Calculated properties

YInO3 (space group Pnma), (001) surface, 8.2 Å film | DFT-PBEsol | surface energy 1.32 J/m^2
Pb3Sn3SeTe5 (space group P2/m), (110) surface, 11.6 Å film | MACE-MPA-0 (machine-learned potential) | surface energy 0.23 J/m^2
(100)-oriented CuAl$_{11}$ surface (space group C2/m, No. 12), slab thickness = 7.2 Å | EAM (force field) | surface energy 0.93 J/m^2
SrRh2O6 (space group P-31m), (11-20) surface, 10.4 Å film | DFT-r2SCAN | surface energy 1.03 J/m^2
Ru4RhPt3 (space group P4mm), (110) surface, 9.5 Å film | HISS (remark: doubtful: it includes the strain energy of another functional's geometry) | surface energy 3.01 J/m^2
(110)-oriented MnRh$_5$In$_4$ surface (space group P4/mmm, No. 123), slab thickness = 8.9 Å | DFT-r2SCAN | surface energy 1.44 J/m^2
(110)-oriented RuCoGaGe surface (space group F$\bar{4}$3m, No. 216), slab thickness = 10.4 Å | SevenNet-0 (machine-learned potential) | surface energy 1.01 J/m^2
(11$\bar{2}$0)-oriented Pb$_2$SnSSe$_2$ surface (space group P$\bar{3}$m1, No. 164), slab thickness = 4.2 Å | SG4 (remark: doubtful: it includes the strain energy of another functional's geometry) | surface energy 0.23 J/m^2
(11$\bar{2}$0)-oriented Hf$_2$CBi surface (space group P6$_3$/mmc, No. 194), slab thickness = 8.5 Å | r²SCAN+SOC (remark: doubtful: it includes the strain energy of another functional's geometry) | surface energy 1.57 J/m^2
(10$\bar{1}$1)-oriented RhPt$_4$ surface (space group R$\bar{3}$m, No. 166), slab thickness = 9.5 Å | DFT-r2SCAN | surface energy 2.06 J/m^2
NaBi2NbO6 (space group P21/c), (010) surface, 12.1 Å film | r²SCAN+D3(BJ)-ATM | surface energy 0.73 J/m^2
(100)-oriented Cu$_2$SiSe$_3$ surface (space group Cmc2$_1$, No. 36), slab thickness = 5.7 Å | HISS (remark: doubtful: it includes the strain energy of another functional's geometry) | surface energy 0.20 J/m^2
(10$\bar{1}$0)-oriented TaWN surface (space group P31m, No. 157), slab thickness = 9.0 Å | DFT-HSE06 (remark: doubtful: it includes the strain energy of another functional's geometry) | surface energy 2.76 J/m^2
(100)-oriented CsNaSb surface (space group I4/mmm, No. 139), slab thickness = 5.5 Å | DFT-r2SCAN | surface energy 0.26 J/m^2
Pb3 S1 Se1 Te1 (space group P2_1/m), (110) surface, d_slab = 7.7 Å | mBEEF (remark: doubtful: it includes the strain energy of another functional's geometry) | surface energy 0.20 J/m^2
(010)-oriented Pb$_4$SnSTe$_4$ surface (space group Cm, No. 8), slab thickness = 6.9 Å | HSE03 (remark: doubtful: it includes the strain energy of another functional's geometry) | surface energy 0.36 J/m^2
(100)-oriented Mg$_7$Sn surface (space group I4/mmm, No. 139), slab thickness = 6.7 Å | DFT-r2SCAN | surface energy 0.75 J/m^2
(10$\bar{1}$0)-oriented FeAl$_6$Ge$_2$ surface (space group P$\bar{6}$2m, No. 189), slab thickness = 5.8 Å | HSE12 (remark: doubtful: it includes the strain energy of another functional's geometry) | surface energy 0.83 J/m^2
(001)-oriented KAu$_3$Sn$_3$ surface (space group Pmmn, No. 59), slab thickness = 9.3 Å | DFT-PBEsol | surface energy 0.61 J/m^2
(110)-oriented TiPd surface (space group P4/mmm, No. 123), slab thickness = 3.9 Å | HISS (remark: doubtful: it includes the strain energy of another functional's geometry) | surface energy 1.88 J/m^2
(001)-oriented thallium nickelate surface (space group Pnma, No. 62), slab thickness = 5.2 Å | PET-OMat-S (machine-learned potential) | surface energy 0.81 J/m^2
(10$\bar{1}$1)-oriented Sr$_4$In$_2$Ga surface (space group R$\bar{3}$m, No. 166), slab thickness = 9.5 Å | DFT-HSE06 (remark: doubtful: it includes the strain energy of another functional's geometry) | surface energy 0.65 J/m^2
(100)-oriented HfTi$_2$C$_3$ surface (space group I4/mmm, No. 139), slab thickness = 9.4 Å | DFT-HSE06 (remark: doubtful: it includes the strain energy of another functional's geometry) | surface energy 3.73 J/m^2
(110)-oriented Ti$_2$Ru$_3$Ni$_2$Al$_3$ surface (space group P4mm, No. 99), slab thickness = 6.4 Å | r²SCAN+rVV10 (remark: doubtful: it includes the strain energy of another functional's geometry) | surface energy 2.53 J/m^2
Sc3In2Te6 (space group C2/m), (110) surface, 17.8 Å film | DFT-r2SCAN | surface energy 0.38 J/m^2
Co4Ni5 (space group I4/mmm), (001) surface, 6.9 Å film | DFT-PBEsol | surface energy 2.83 J/m^2
(110)-oriented hafnium germanate surface (space group I4$_1$/amd, No. 141), slab thickness = 11.8 Å | DFT-HSE06 | surface energy 1.20 J/m^2
(110)-oriented WIr$_2$Al surface (space group P4/mmm, No. 123), slab thickness = 10.0 Å | SCAN+rVV10 (remark: doubtful: it includes the strain energy of another functional's geometry) | surface energy 3.60 J/m^2
Ga3Al2P5 (space group Imm2), (100) surface, 7.7 Å film | r²SCAN+D3(BJ)-ATM (remark: doubtful: it includes the strain energy of another functional's geometry) | surface energy 1.08 J/m^2
(11$\bar{2}$0)-oriented NbCoGe surface (space group P6$_3$mc, No. 186), slab thickness = 6.0 Å | DFT-PBEsol | surface energy 2.59 J/m^2
(001)-oriented Sn$_2$HgBi$_2$ surface (space group P$\bar{1}$, No. 2), slab thickness = 11.5 Å | HSE12 (remark: doubtful: it includes the strain energy of another functional's geometry) | surface energy 0.39 J/m^2
(100)-oriented CdHg$_2$SSe$_2$ surface (space group Cmc2$_1$, No. 36), slab thickness = 19.2 Å | DFT-r2SCAN | surface energy 0.17 J/m^2